{"formula": "Ti₃Ni₄", "sg": "R3̄", "case": "substitutional sodium on the nickel site (14-fold site), 1 of 16 replaced", "xc": "HSE", "density of states N(E) averaged over approximately EF ± 0.4 eV [states/eV per atom]": 0.576}
{"formula": "LaPt₃Al₂", "sg": "Cmcm", "case": "(110) slab, 6.3 Å thick film", "xc": "SCAN+rVV10", "work function [eV]": 3.93}
{"formula": "Y2Ir3PtSi4", "sg": "P-4m2", "case": "neutral Pt-on-Si antisite (site 3 of 3), 30-atom cell", "xc": "GGA-PBEsol", "density of states N(E) averaged over approximately EF ± 0.4 eV [states/eV per atom]": 0.496}
{"formula": "TiZnGa", "sg": "P6̄m2", "case": "(112̄0) slab, 4.2 Å thick film", "xc": "r²SCAN", "avg. NN distance rNN [Å]": 2.693, "film thickness (nucleus to nucleus) [Å]": 2.644, "minimum atomic pair distance r_min [Å]": 2.678}
{"formula": "BaGa₂Ge₂", "sg": "P3̄m1", "case": "(101̄1) slab, 10.0 Å thick film", "xc": "DFT-LDA", "density of states N(E) averaged over approximately EF ± 0.2 eV [states/eV per atom]": 0.128}
{"formula": "AuSnBi", "sg": "P3m1", "case": "substitutional aluminum on the tin site, 1 of 9 replaced", "xc": "HSE", "density of states N(E) averaged over approximately EF ± 0.4 eV [states/eV per atom]": 0.414}
{"formula": "CoPdSi₄", "sg": "R3̄m", "case": "(112̄0) slab, 5.8 Å thick film", "xc": "optB88-vdW", "remark": "doubtful: the cell's symmetry or starting geometry may have kept it from a lower structure", "density of states N(E) averaged over approximately EF ± 0.2 eV [states/eV per atom]": 0.515}
{"formula": "lead zirconium oxide", "sg": "Imma", "case": "substitutional copper on the lead site, 1 of 8 replaced", "xc": "r²SCAN+rVV10", "remark": "doubtful: the cell isn't fully relaxed", "total magnetic moment per cell [μ_B]": 0.852, "max. atomic spin moment ms [μ_B]": 0.569}
{"formula": "D0a TiCu₃", "xc": "SOGGA", "density of states N(E) averaged over approximately EF ± 0.4 eV [states/eV per atom]": 0.592}
{"formula": "Be₂CdZn₂Se₅", "sg": "R3m", "case": "neutral selenium vacancy (next to 4 Zn), calculated in a cell of 40 atoms", "xc": "HSE", "mean radial shift ⟨Δr⟩ of the defect's first neighbours (negative if inward) [Å]": -0.297, "maximum host-atom displacement [Å]": 0.698}
{"formula": "radium oxide", "sg": "Fm3̄m", "case": "(110) slab, 22.1 Å thick film", "xc": "N12-SX", "remark": "doubtful: it includes the strain energy of another functional's geometry", "surface energy γ [J/m2]": 0.65}
{"formula": "Ru₂FeAl", "sg": "R3̄m", "case": "substitutional iridium on the ruthenium site, 1 of 16 replaced", "xc": "PBEsol+DMFT", "long-time d-shell moment in the paramagnet (maximum over sites) [μ_B]": 2.564, "maximum short-time (τ = 0) d-shell moment [μ_B]": 2.807}
{"formula": "GaAl₂B₂P₃N₂", "sg": "Imm2", "xc": "r²SCAN", "cell volume per atom [A^3/atom]": 13.2}
{"formula": "HgP2", "sg": "Pna21", "case": "(100) surface, 14.7 Å film", "xc": "HISS", "calculated Eg [eV]": 2.15}
{"formula": "1T-zirconium ditelluride", "case": "substitutional platinum on the zirconium site, 1 of 9 replaced", "xc": "rVV10", "ΔE_sub [eV]": 2.46}
{"formula": "Zn₂PBr", "sg": "I4̄2d", "case": "neutral phosphorus antisite on the bromine site, calculated in a cell of 32 atoms", "xc": "r²SCAN+rVV10", "remark": "doubtful: the moment doesn't fit the electron count, so bands are partly filled on this k-mesh", "total magnetic moment per cell [μ_B]": 0.667, "max. atomic spin moment ms [μ_B]": 0.122}
{"formula": "Li7TaO6", "sg": "R3", "case": "Co substituting for Li (site 1 of 3), 1 in 14", "xc": "AM05", "remark": "doubtful: it includes the strain energy of another functional's geometry", "ΔE_sub [eV]": 4.47}
{"formula": "Cr₃Rh₄", "sg": "C2/m", "case": "(001) slab, 11.6 Å thick film", "xc": "r²SCAN", "avg. NN distance rNN [Å]": 2.469, "film thickness (nucleus to nucleus) [Å]": 10.61, "minimum atomic pair distance r_min [Å]": 2.437}
{"formula": "Ga₂Al₅As₂Sb₅", "sg": "R3m", "case": "neutral arsenic antisite on the gallium site (next to 4 Sb), calculated in a cell of 42 atoms", "xc": "DFT-LDA", "total magnetic moment per cell [μ_B]": 0.014, "max. atomic spin moment ms [μ_B]": 0.001}
{"formula": "MgNi₂P₂", "sg": "I4/mmm", "xc": "r²SCAN+rVV10", "density of states N(E) averaged over approximately EF ± 0.4 eV [states/eV per atom]": 0.412}
{"formula": "Sr₃TiFe₂O₉", "sg": "P3̄m1", "case": "neutral strontium vacancy (site 2 of 2), calculated in a cell of 45 atoms", "xc": "r²SCAN", "density of states N(E) averaged over approximately EF ± 0.4 eV [states/eV per atom]": 0.125, "spin polarisation near the Fermi level [%]": 13.16, "total magnetic moment per cell [μ_B]": 22, "max. atomic spin moment ms [μ_B]": 3.724}
{"formula": "La₂Co₂BC₃", "sg": "P1", "xc": "MACE-MPA-0 (machine-learned potential)", "polycrystalline transverse sound velocity [km s⁻¹]": 3.111, "elastic Debye temperature θD [K]": 432.0}
{"formula": "CaPd₄In₂", "case": "thin (100)-oriented layer, ca. 8 Å thick, in the ordered crystal's own setting, outermost In sites occupied by Tl", "xc": "HSE", "calculated Eg [eV]": 0.00}
{"formula": "LaYS₂", "sg": "R3̄m", "case": "(112̄0) slab, 7.9 Å thick film", "xc": "rev-vdW-DF2", "remark": "doubtful: it includes the strain energy of another functional's geometry", "surface energy γ [J/m2]": 1.26}